{"formula": "Y2Ni2In", "sg": "P4/mbm", "xc": "r2SCAN meta-GGA", "mean formation energy of a set of vacancies [eV]": 1.29}
{"formula": "CaTl2Bi", "sg": "P4/mmm", "xc": "r²SCAN+rVV10", "mean formation energy of a set of vacancies [eV]": 0.77}
{"formula": "Fe5Ga", "sg": "Cmmm, no. 65", "xc": "r2SCAN meta-GGA", "mean formation energy of a set of vacancies [eV]": 0.98}
{"formula": "Al2Co3Fe", "sg": "P4/mmm, no. 123", "xc": "r2SCAN meta-GGA", "mean formation energy of a set of vacancies [eV]": 1.51}